Calculated properties

When zircon-type HfSiO$_{4}$ is calculated with GLLB-SC, the calculated ΔE$_{g}$ (smallest vertical gap minus band gap, GLLB-SC) is 0.24 eV.